DFT results

BaZnF6 (R-3m)
functional: r2SCAN shifted to the HSE06 gap
theoretical onset above band gap: 0.15 eV
onset of direct absorption at 10 per μm: 2.25 eV
direct absorption at 589 nm: 2.4 per μm
efficiency of an ideal solar cell 0.5 μm thick by direct absorption: 20.6 %

strontium niobium oxide Sr2Nb2O7 (Cmcm, No. 63)
functional: DFT-r2SCAN
mean Bader basin volume (Sr): 16.8 Å³
mean Bader basin volume (Nb): 9.0 Å³
mean Bader basin volume (O): 14.6 Å³

calcium palladium tin phosphide Ca3Pd4Sn2P2 (P-3m1, No. 164)
functional: DFT-r2SCAN
permittivity at 633 nm (ε1): 18
permittivity at 633 nm (ε2): 14

Cu4SnS4 (Pnma), 119Sn Mössbauer spectrum
functional: DFT-r2SCAN
isomer shift against CaSnO3 or SnO2 (Sn): 1.85 mm/s
quadrupole splitting (Sn): 0.14 mm/s
field gradient Vzz (Sn): -1.71 ×10²¹ V/m²
field gradient's asymmetry (Sn): 0.23

BaNdInO4 (P21/c)
functional: DFT-r2SCAN
hole mass (at 2° from c): 1.2 m_e
hole mass (along b): 1.6 m_e
hole mass (at 2° from the normal to the bc plane): 6.5 m_e

Mg-Zr-Ag compound MgZr2Ag (P4mm, No. 99)
functional: DFT-r2SCAN
states at the Fermi level: 0.54 per eV per atom

rubidium manganese chloride Rb3MnCl7 (P4/mbm, No. 127)
functional: r2SCAN+U+rVV10
electrons per atom (filled shells, Rb 4p): 6.0
band centre from the valence band top (filled shells, Rb 4p): -8.74 eV
electrons per atom (filled shells, Mn 3d): 5.0
band centre from the valence band top (filled shells, Mn 3d): -4.11 eV
electrons per atom (filled shells, Cl 3p): 5.5
band centre from the valence band top (filled shells, Cl 3p): -1.58 eV

BaLuCo4O7 (Pna21)
functional: DFT-HSE06
theoretical band gap: 1.95 eV